Computed values

ωB97M-V/C-PCM//B3LYP-D4 predicts that the aqueous reaction of HF2⁻ and NH4⁺ with Si(NHSiH3)F2-NHSiH3 (a model cluster for Si3N4) that breaks the Si–N bond (3 further explicit waters, etchant at 1 mol/L, its parts already together, associative path) (remark: this method missed its lab check; the change with temperature is unreliable; ωB97M-V's Si-N barriers are far below those from measured etch rates) has a log10 of the Eyring rate per bond in s⁻¹ (80 °C, 1 mol/L of preassociated etchant) of 5.7.
LC-ωPBE-D3(BJ)/SMD//B3LYP-D4 gives the HF-assisted H2O2 oxidation of the Si-Si bond of the Si model cluster SiH(SiH3)F-SiH3 in aqueous solution (3 further explicit waters, etchant at 1 mol/L, its parts already together, multistep oxidation) (remark: this method missed its lab check; the change with temperature is unreliable) a log10 of the Eyring rate per bond in s⁻¹ (80 °C, 1 mol/L of preassociated etchant) of -3.1.
r²SCAN-D4/SMD//B3LYP-D4 predicts that Si-O bond breaking by NH2O⁻(aq) in SiO2 modeled as a Si(OSiH3)3-OH cluster (3 further explicit waters, etchant at 1 mol/L, associative path) (remark: this method missed its lab check; the change with temperature is unreliable) has a log10 of the Eyring rate per bond in s⁻¹ (80 °C, 1 mol/L of etchant) of -0.3.
LC-ωPBE-D3(BJ)/SMD//B3LYP-D4 gives the aqueous cleavage of the Si-Si bond of Si(OH)3-SiH2CH3 (a cluster model of carbon-doped silicon) by HF (3 further explicit waters, etchant at 1 mol/L, associative path) (remark: this method missed its lab check; the change with temperature is unreliable) a log10 of the Eyring rate per bond in s⁻¹ (80 °C, 1 mol/L of etchant) of -6.6.
PBE0-D3(BJ)/SMD//B3LYP-D4 gives Hf-O bond breaking by H2O in the water-solvated HfF3-OHf(OH)3 cluster model of HfO2 (3 further explicit waters, in pure water, hydrolysis) (remark: this method missed its lab check; the change with temperature is unreliable; the metal has fewer neighbors than in many solids, so may react far more easily than its film; the metal may hold too few waters; ωB97M-V's barriers on metals are below measured ones; forms with a further bridge, which can be much lower, were left out) a log10 of the Eyring rate per bond in s⁻¹ (80 °C, in pure water) of 4.3 and a log10 of the Eyring rate per bond in s⁻¹ (160 °C, in pure water) of 5.9.
PBE0-D3(BJ)/SMD//B3LYP-D4 predicts that HF/H3PO4-induced Si–O scission in Si(OH)F2-OSiH3 (a cluster mimicking SiO2) in aqueous medium (3 further explicit waters, etchant at 1 mol/L, its parts already together, associative path) (remark: this method missed its lab check) has a log10 of the Eyring rate per bond in s⁻¹ (25 °C, 1 mol/L of preassociated etchant) of 5.7.
LC-ωPBE-D3(BJ)/SMD//B3LYP-D4 predicts that the aqueous scission of the silicon–germanium bond in SiH2(OH)-GeH3 (a molecular model for SiGe) by HF in the presence of H3O⁺ (3 further explicit waters, etchant at 1 mol/L, its parts already together, associative path) (remark: this method missed its lab check; the change with temperature is unreliable; ωB97M-V's barriers for Ge and SiGe are far above those from measured etch rates) has a log10 of the Eyring rate per bond in s⁻¹ (80 °C, 1 mol/L of preassociated etchant) of -3.8.
LC-ωPBE-D3(BJ)/SMD//B3LYP-D4 gives the aqueous-phase reaction of NH2O⁻ with SiH2F-SiH3 (Si cluster model) that breaks the Si-Si bond (3 further explicit waters, etchant at 1 mol/L, associative path) (remark: this method missed its lab check; the change with temperature is unreliable; rough, as its top isn't a saddle) a log10 of the Eyring rate per bond in s⁻¹ (80 °C, 1 mol/L of etchant) of 1.8.
ωB97M-V/C-PCM//B3LYP-D4 gives the aqueous cleavage of the Ge-O bond of Ge(OGeH3)(OH)2-OGeH3 (a cluster model of GeO2) by acid hydrolysis with H3O⁺ (3 further explicit waters, etchant at 1 mol/L, associative path) (remark: this method missed its lab check; the change with temperature is unreliable; probably too high, as the hydronium must stay beside the bond) a log10 of the Eyring rate per bond in s⁻¹ (80 °C, 1 mol/L of etchant) of 3.2 and a log10 of the Eyring rate per bond in s⁻¹ (160 °C, 1 mol/L of etchant) of 2.9.
LC-ωPBE-D3(BJ)/SMD//B3LYP-D4 gives aqueous acid hydrolysis of the Si-H bond of Si(SiH3)2F-H, a cluster model of silicon, with H3O⁺ (3 further explicit waters, etchant at 1 mol/L, associative path) (remark: this method missed its lab check; the change with temperature is unreliable; probably too high, as the hydronium must stay beside the bond) a log10 of the Eyring rate per bond in s⁻¹ (80 °C, 1 mol/L of etchant) of -4.9 and a log10 of the Eyring rate per bond in s⁻¹ (160 °C, 1 mol/L of etchant) of -3.3.
ωB97M-V/C-PCM//B3LYP-D4 predicts that Si-H bond scission in Si(OH)3-H by HF2⁻ with NH4⁺ in water (3 further explicit waters, etchant at 1 mol/L, its parts already together, associative path) (remark: this method missed its lab check; the change with temperature is unreliable) has a log10 of the Eyring rate per bond in s⁻¹ (80 °C, 1 mol/L of preassociated etchant) of 2.3.
PBE0-D3(BJ)/SMD//B3LYP-D4 gives the aqueous AlCl2(H2O)-AsH2 + HF reaction (Al–As cleavage, AlAs cluster model) (3 further explicit waters, etchant at 1 mol/L, direct path with no adduct) (remark: this method missed its lab check; the change with temperature is unreliable; the metal has fewer neighbors than in many solids, so may react far more easily than its film; the metal may hold too few waters; ωB97M-V's barriers on metals are below measured ones) a log10 of the Eyring rate per bond in s⁻¹ (80 °C, 1 mol/L of etchant) of 4.2.
LC-ωPBE-D3(BJ)/SMD//B3LYP-D4 gives the Ga(OH)2(H2O)-PH2 + H2O2 reaction in water (Ga–P bond oxidation, cluster model of GaP) (1 further explicit water, etchant at 1 mol/L, multistep oxidation) (remark: this method missed its lab check; the change with temperature is unreliable; B3LYP-D4 and ωB97M-V disagree, so the saddle may be misplaced; the metal has fewer neighbors than in many solids, so may react far more easily than its film; the metal may hold too few waters; ωB97M-V's barriers on metals are below measured ones) a log10 of the Eyring rate per bond in s⁻¹ (80 °C, 1 mol/L of etchant) of -6.5.
r²SCAN-D4/SMD//B3LYP-D4 gives the aqueous cleavage of the Sc-N bond of ScF2(H2O)-NHSc(OH)2(H2O) (a cluster model of ScN) by acid hydrolysis with H3O⁺ (3 further explicit waters, etchant at 1 mol/L, hydrolysis) (remark: this method missed its lab check; the change with temperature is unreliable; the metal has fewer neighbors than in many solids, so may react far more easily than its film; the metal may hold too few waters; ωB97M-V's barriers on metals are below measured ones; forms with a further bridge, which can be much lower, were left out) a log10 of the Eyring rate per bond in s⁻¹ (80 °C, 1 mol/L of etchant) of 5.6 and a log10 of the Eyring rate per bond in s⁻¹ (160 °C, 1 mol/L of etchant) of 6.7.
ωB97M-V/C-PCM//B3LYP-D4 predicts that the breaking of the silicon-silicon bond in Si(SiH3)(OH)2-SiH3 (a molecular model of silicon) by the F⁻ ion in water (4 further explicit waters, etchant at 1 mol/L, associative path) (remark: this method missed its lab check; the change with temperature is unreliable) has a log10 of the Eyring rate per bond in s⁻¹ (80 °C, 1 mol/L of etchant) of 5.9.
r²SCAN-D4/SMD//B3LYP-D4 predicts that the aqueous Hf(OH)F2-OHf(OH)3 + HCl reaction (Hf–O cleavage, HfO2 cluster model) (3 further explicit waters, etchant at 1 mol/L, its parts already together, a path on which the metal first binds the new group) (remark: this method missed its lab check; the change with temperature is unreliable; the metal has fewer neighbors than in many solids, so may react far more easily than its film; the metal may hold too few waters; ωB97M-V's barriers on metals are below measured ones; forms with a further bridge, which can be much lower, were left out) has a log10 of the Eyring rate per bond in s⁻¹ (80 °C, 1 mol/L of preassociated etchant) of 3.7.
ωB97M-V/C-PCM//B3LYP-D4 predicts that the B(OH)2-OSi(OH)3 + OH⁻ reaction in water (B–O cleavage, borosilicate glass cluster model) (4 further explicit waters, etchant at 1 mol/L, associative path) (remark: this method missed its lab check; the change with temperature is unreliable) has a log10 of the Eyring rate per bond in s⁻¹ (80 °C, 1 mol/L of etchant) of 6.3.
LC-ωPBE-D3(BJ)/SMD//B3LYP-D4 predicts that the aqueous cleavage of the Al-N bond of Al(OH)F(H2O)-NHAl(OH)2(H2O) (a cluster model of AlN) by HF (3 further explicit waters, etchant at 1 mol/L, a path on which the metal first binds the new group) (remark: this method missed its lab check; the change with temperature is unreliable; the metal has fewer neighbors than in many solids, so may react far more easily than its film; the metal may hold too few waters; ωB97M-V's barriers on metals are below measured ones; forms with a further bridge, which can be much lower, were left out) has a log10 of the Eyring rate per bond in s⁻¹ (80 °C, 1 mol/L of etchant) of 3.8.
LC-ωPBE-D3(BJ)/SMD//B3LYP-D4 predicts that the aqueous cleavage of the Al-N bond of Al(OH)F(H2O)-NHAl(OH)2(H2O) (a cluster model of AlN) by HCl (3 further explicit waters, etchant at 1 mol/L, its parts already together, a path on which the metal first binds the new group) (remark: this method missed its lab check; the change with temperature is unreliable; the metal has fewer neighbors than in many solids, so may react far more easily than its film; the metal may hold too few waters; ωB97M-V's barriers on metals are below measured ones; forms with a further bridge, which can be much lower, were left out) has a log10 of the Eyring rate per bond in s⁻¹ (80 °C, 1 mol/L of preassociated etchant) of -0.1.
ωB97M-V/C-PCM//B3LYP-D4 gives the TaO(OH)2-OTaO(OH)2 + 2 HF reaction (aqueous, Ta-O cleavage, Ta2O5 cluster model) (3 further explicit waters, etchant at 1 mol/L, its parts already together, a path on which the metal first binds the new group) (remark: this method missed its lab check; rough, as its top isn't a saddle; the metal has fewer neighbors than in many solids, so may react far more easily than its film; the metal may hold too few waters; ωB97M-V's barriers on metals are below measured ones; forms with a further bridge, which can be much lower, were left out) a log10 of the Eyring rate per bond in s⁻¹ (25 °C, 1 mol/L of preassociated etchant) of -3.4.
LC-ωPBE-D3(BJ)/SMD//B3LYP-D4 predicts that the aqueous oxidation of the Si-Si bond of SiH3-SiH3 (a cluster model of silicon) by HO2⁻ (1 further explicit water, etchant at 1 mol/L, multistep oxidation) (remark: this method missed its lab check; the change with temperature is unreliable; with so few waters the barrier may be far off) has a log10 of the Eyring rate per bond in s⁻¹ (80 °C, 1 mol/L of etchant) of 2.7.
r²SCAN-D4/SMD//B3LYP-D4 predicts that Si-O bond breaking by H2O in the water-solvated SiF3-OSi(OH)3 cluster model of SiO2 (1 further explicit water, in pure water, associative path) (remark: this method missed its lab check; the change with temperature is unreliable; the vibrations don't confirm a saddle) has a log10 of the Eyring rate per bond in s⁻¹ (80 °C, in pure water) of 5.4 and a log10 of the Eyring rate per bond in s⁻¹ (160 °C, in pure water) of 5.2.
ωB97M-V/C-PCM//B3LYP-D4 predicts that the Sn(OH)3-OSi(OH)3 + HF2⁻ reaction in water (Sn–O bond breaking, Sn silicate cluster model) (3 further explicit waters, etchant at 1 mol/L, a path on which the metal first binds the new group) (remark: this method missed its lab check; the change with temperature is unreliable; the metal has fewer neighbors than in many solids, so may react far more easily than its film; the metal may hold too few waters; ωB97M-V's barriers on metals are below measured ones; forms with a further bridge, which can be much lower, were left out) has a log10 of the Eyring rate per bond in s⁻¹ (80 °C, 1 mol/L of etchant) of 5.7.
r²SCAN-D4/SMD//B3LYP-D4 predicts that the aqueous cleavage of the Ge-Ge bond of GeH2(GeH3)-GeH3 (a cluster model of germanium) by HF2⁻ (2 further explicit waters, etchant at 1 mol/L, direct path with no adduct) (remark: this method missed its lab check; the change with temperature is unreliable; a lower path may exist; ωB97M-V's barriers for Ge and SiGe are far above those from measured etch rates) has a log10 of the Eyring rate per bond in s⁻¹ (80 °C, 1 mol/L of etchant) of -10.6.